Formula; Case; Functional; Remark; Result
amorphous InGaO_x (In/Ga = 1/1); "Ga atom (neighbours O at 1.81, 1.87, 1.99 and 2.08 Å; H at 1.59 Å; nearest metal Ga at 3.04 Å; 1.58 Å from the defect) at an O vacancy holding one H (charge -1; as H on metal; the missing O was bonded to 3 In and 1 Ga; nearest metals Ga at 1.7 Å, In at 1.8 Å, In at 2.5 Å, Ga at 3.6 Å and Ga at 3.7 Å)"; HSE06 ΔSCF on r2SCAN geometries; "not checked against measurements; a learned potential made the glass; metals trap two of the electrons, and in HSE06 such forms are almost never as stable as charge +1; without the cell's charged background, about 0.2 eV higher per unit of positive charge"; core-level Ga 2p binding-energy shift (relative to its element's mean in the defect-free film) -0.17 eV
reaction Al(N(CH3)2)(iPr-amd)* → Al(N(CH3)2)* + iPr-amd* on Al/Ni-terminated NiAl(110); iPr-amd: N,N'-diisopropylacetamidinate; rev-vdW-DF2; "the saddle has no imaginary mode on a rigid slab; DFT didn't follow the whole path"; "Al-N distance in the transition state (breaking bond) 3.59 Å; net Bader charge on the adsorbate in the transition state -0.21 e; zero-point correction to the forward barrier -0.07 eV"